DFT results

interstitial H near the interface of amorphous Al2O3 on SnO(001), in SnO, 0.2 Å from interface 1, +1 charge state attached to 1 O, -1 charge state attached to 1 Sn; HSE06+D3(BJ) (remark: one site in one model; one charge is only metastable; this method missed its lab check); transition level above valence band of SnO (+1/0): 1.75 eV; transition level below conduction band of SnO (+1/0): -1.50 eV; transition level above valence band of amorphous Al2O3 (+1/0): 4.74 eV; transition level below conduction band of amorphous Al2O3 (+1/0): 0.70 eV; transition level above valence band of SnO (+1/-1): 0.66 eV; transition level below conduction band of SnO (+1/-1): -0.41 eV